Computed values

## β-Si3N4(0001) with 6.0 OH and 6.0 NH per nm², carrying the product of O-H* + Ru(acac)2(CO)2 → O-Ru(acac)(CO)2* + Hacac, H2 adsorbed, supercell area of 1.50 nm²
r2SCAN+rVV10 results
remark: the precursor's own reaction is doubtful; the slab has a lower form
shortest H–Ru distance between the molecule and the surface (H in the molecule, Ru in the surface): 1.74 Å
greatest lengthening of any hydrogen–hydrogen bond in the molecule upon adsorption: 14 %
net Bader charge on the adsorbed molecule: 0.06 e

## clean Ru(10-10) surface, bis(ethylcyclopentadienyl)ruthenium adsorbed on a full inhibitor layer of (dimethylamino)trimethylsilane (bound by SiMe3(NMe2) → SiC5H14N* + ½ H2; 2.2 per nm²), less one molecule per cell,, supercell area of 0.92 nm²
r2SCAN+rVV10 results
remark: crowded by its periodic images; its electronic state is in doubt; r2SCAN+rVV10's magnetism here may be an artefact
shortest H–Ru distance between the molecule and the surface (H in the molecule, Ru in the surface): 2.18 Å
h(Ru) of the precursor above the uppermost heavy atom of the unperturbed layer: -0.1 Å
net Bader charge on the adsorbed molecule: -0.06 e

## TiN(111), with a full layer of O in the places of the next N, and H on one O in three, carrying the product of O-H* + Ru(acac)2(CO)2 → O-Ru(acac)(CO)2* + Hacac, H2 adsorbed, supercell area of 1.62 nm²
r2SCAN+rVV10 results
remark: the precursor's own reaction is doubtful
shortest H–Ru distance between the molecule and the surface (H in the molecule, Ru in the surface): 2.58 Å
net Bader charge on the adsorbed molecule: -0.01 e